Simulation summary

With DFT (PBEsol), we obtain for random substitution of rhodium by vanadium in Rh (Fm-3m) (N_defects/N_sites = 2.9/100) a r.m.s. atomic displacement √⟨u²⟩ relative to the lattice sites of 0.02 Å and a peak principal strain w.r.t. the perfect crystal of equal volume, any cell, error up to 2 percentage points of 0.1 %.